Calculated properties

Compound; Symmetry; System; Theory; Result
Ni2NbIn; Fm-3m; (110) surface, no spin; r2SCAN; surface energy 1.77 J/m²
KTlCO3; P-3m1; -; HSE06; "calculated least direct gap 3.81 eV; calculated band gap with spin-orbit coupling 3.07 eV"